{"compound": "H-terminated Si(100)-(2×1) with one H per dimer atom", "system": "reaction Si-H* + SiH2(NMe2)2 → Si-SiH2(NMe2)* + HNMe2 (ligand exchange on a hydrogen-ended surface), 1.18 nm² cell", "method": "r2SCAN+rVV10", "remark": "its k-points omit Γ, so the gap may be too wide", "vacuum-referenced LUMO level of the slab after the step and desorption of any gaseous product [eV]": -3.30}
{"compound": "H-terminated Ge(111) (one H per surface Ge atom)", "system": "etch step (*Ge)3Ge(OH) + H2O(g) + NH3(g) → (*Ge)2Ge(OH)2 + *GeH + NH3(g) (H2O breaking the Ge-Ge back bond, with NH3 as the proton's relay), 1.25 nm² cell", "method": "r2SCAN+rVV10", "remark": "its k-points omit Γ, so the gap may be too wide", "vacuum-referenced energy of the slab's lowest unoccupied state after reaction and desorption of any volatile product [eV]": -3.31}
{"compound": "(101)-oriented alpha-cristobalite SiO2 with a silanol number of 4.9 OH/nm2 (all single silanols)", "system": "reaction O-H* + Ti(OMe)4 → O-Ti(OMe)3* + MeOH (first ligand exchange), 1.63 nm² cell", "method": "HSE06-D3(BJ)//r2SCAN+rVV10", "vacuum-referenced LUMO level of the slab after the step and desorption of any gaseous product [eV]": -1.85}
{"compound": "Si0.5Ge0.5(100)-2×1 with one H saturating the dangling bond of each dimer atom", "system": "etch step (*Ge)2(*SiH)Ge• + CH3Cl(g) → (*Ge)2(*SiH)GeCl + CH3(g) (the dangling bond taking Cl from CH3Cl), 1.22 nm² cell", "method": "HSE06-D3(BJ)//r2SCAN+rVV10", "remark": "its k-points omit Γ, so the gap may be too wide; one random arrangement of the alloy", "vacuum-referenced energy of the slab's lowest unoccupied state after reaction and desorption of any volatile product [eV]": -3.54}
{"compound": "hydroxylated MgO(111), with 13.1 bridging OH per nm²", "system": "reaction O-H* + ZnEt2 → O-ZnEt* + C2H6 (first ligand exchange), 0.91 nm² cell", "method": "HSE06-D3(BJ)//r2SCAN+rVV10", "vacuum-referenced LUMO level of the slab after the step and desorption of any gaseous product [eV]": -1.71}
{"compound": "hydroxylated m-ZrO2(-111) surface with 4.5 nm⁻² of bridging OH", "system": "reaction O-Ti(NMe2)3* + H2O → O-Ti(NMe2)2(OH)* + HNMe2 (co-reactant's ligand exchange; following O-H* + Ti(NMe2)4 → O-Ti(NMe2)3* + HNMe2; the grafted Ti is bonded to two O of the surface), 1.33 nm² cell", "method": "HSE06-D3(BJ)//r2SCAN+rVV10", "vacuum-referenced LUMO level of the slab after the step and desorption of any gaseous product [eV]": -1.70}
{"compound": "AlN(10-10) surface with one NH2 bonded to each topmost Al atom and one H to each topmost N atom", "system": "reaction N-AlEt2* + NH2 → N-AlEt(CH2CH2)* + NH3 (hydrogen abstraction by a radical; following N-H* + AlEt3 → N-AlEt2* + C2H6; the grafted Al is bonded to one N and one NH2 of the surface), 0.93 nm² cell", "method": "HSE06-D3(BJ)//r2SCAN+rVV10", "vacuum-referenced LUMO level of the slab after the step and desorption of any gaseous product [eV]": -1.40}
{"compound": "β-Si3N4(0001) surface with 6.0 NH2/nm² and 6.0 NH/nm²", "system": "reaction N-H* + SiMe4 → N-SiMe3* + CH4 (first ligand exchange), 1.50 nm² cell", "method": "HSE06-D3(BJ)//r2SCAN+rVV10", "vacuum-referenced LUMO level of the slab after the step and desorption of any gaseous product [eV]": -0.81}